Simulation summary

Crystal, Space group, System, Functional, Remark, Result
"zinc and silicon co-doped AlN, hexagonal BN-like polymorph with planarity enforced, 8.33% and 8.33% of cation sites respectively", -, "film constrained in plane to the (0001) net of the wurtzite phase, equibiaxial strain +1%, alloy modeled by one Al40Zn4Si4N48 SQS", DFT-LDA, not checked against measurements, lattice constant a 3.115 Å; lattice constant c 4.361 Å
an intermediate of the gas-phase ligand exchange MoOF4 + AlH(CH3)2 → MoH(O)F3 + Al(CH3)2F, -, "singlet, with both the old and the new bonds", ωB97X-V, -, Al-F distance (bond that the reaction forms) 1.75 Å; Al-F Mayer bond order (bond that the reaction forms) 0.71
Sc-doped wurtzite AlN with Sc on 4.17% of cation sites, -, "σ = 0, single SQS configuration, Al46Sc2N48", r²SCAN, the same calculation in r2SCAN+rVV10 missed its lab check, optical permittivity perpendicular to c 4.28; optical permittivity along c 4.47
bare Cu(111) slab, -, "one impact of a neutral 50 eV Ar atom, incident along the normal, on a line that passes 0.71 Å from Cu at the top and 1.90 Å from Cu at the top, slab at 0 K", PBEsol molecular dynamics, "not checked against measurements; one trajectory, not a mean", "greatest depth of the Ar (below the host's highest atom, negative above it) -0.49 Å; greatest recoil energy of any of the slab's atoms 24.53 eV"
Al3Sc, Pm-3m, "Cr substituting for Sc at the (111) antiphase boundary, R = 1/2[1-10]", PBEsol on r2SCAN geometries, not checked against measurements; the reference site may not be converged; this method finds another magnetic state, "segregation energy (on the site nearest the fault plane, negative if bound) -0.536 eV"
"amorphous multicomponent oxide with In, Ga and Zn cations in a mole ratio of 1:3:2", -, "O atom (bonded to 2 Ga and 2 Zn; 3.55 Å from the defect) at interstitial H (charge +1; as a hydroxyl; nearest metals Zn at 2.4 Å, Zn at 2.5 Å, Ga at 2.6 Å, Zn at 2.7 Å and In at 2.7 Å)", HSE06 on r2SCAN geometries, such values missed their lab check; a learned potential made the glass, quadrupole coupling C_Q of ¹⁷O -2.15 MHz
corundum (Al2O3), -, "Os at the Al position, charge -1, atom: O with 3 Al at 1.79 to 1.93 Å and 1 Os at 2.09 Å, 2.1 Å from the defect", r2SCAN ΔSCF, such values missed their lab check, core-level O 1s binding-energy shift (relative to the perfect crystal) -0.88 eV; initial-state part of the O 1s shift (relative to the perfect crystal) -0.65 eV; final-state (screening) part of the O 1s shift (relative to the perfect crystal) -0.23 eV
"amorphous multicomponent oxide with In, Ga and Zn cations in a mole ratio of 3:1:2", -, "Ga atom (bonded to 4 O; 3.35 Å from the defect) at an O vacancy holding one H (charge +1; as H on metal; the missing O was bonded to 4 In; nearest metals In at 2.1 Å, In at 2.3 Å, In at 2.3 Å, In at 2.5 Å and Ga at 3.5 Å)", LAK on r2SCAN geometries, such values missed their lab check; a learned potential made the glass, quadrupole coupling C_Q of ⁷¹Ga 18.5 MHz
H2O on the unpassivated (10-10) face of wurtzite ZnO, -, "intact molecule, surface coverage 0.75 nm^-2", RPA@PBEsol//r2SCAN+rVV10, -, adsorption energy (negative if bound) -1.09 eV
Mo5Si3, I4/mcm, "Cl at the Si position, Si on Wyckoff site 8h", PBEsol + defect scattering theory, not checked against measurements, residual resistivity in the dilute limit (averaged over directions) 28.2 μΩ cm per at.%
Ni2Si, Pnma, B interstitial defect, RPBE, not checked against measurements, "formation energy relative to that of B's most stable site (extreme Ni-rich limit, where a native defect costs no energy) 2.17 eV; formation energy relative to that of B's most stable site (extreme Si-rich limit, where a native defect costs no energy) 0.53 eV; formation energy relative to that of B's most stable site (chemical potentials midway between their two extremes) 1.15 eV"
amorphous indium-zinc oxide (1:1 In:Zn), -, "In atom (neighbours O at 2.10, 2.12, 2.13 and 2.14 Å; nearest metal Zn at 3.22 Å; 2.0 Å from the defect) with the most spin in its sphere at an O vacancy (charge +1; the missing O was bonded to 2 In and 2 Zn; nearest metals Zn at 1.9 Å, In at 2.0 Å, In at 2.1 Å, Zn at 2.3 Å and Zn at 3.1 Å)", r²SCAN, not checked against measurements; a learned potential made the glass; it may ionize in a larger cell; this method's Ga and In couplings were 30 to 70% too small in two measured radicals; the isotropic part lacks core polarization; this form is never the stable one in HSE06, isotropic ¹¹⁵In hyperfine coupling 1113 MHz; principal ¹¹⁵In hyperfine value (smallest in size) 1075 MHz; principal ¹¹⁵In hyperfine value (middle in size) 1078 MHz; principal ¹¹⁵In hyperfine value (largest in size) 1186 MHz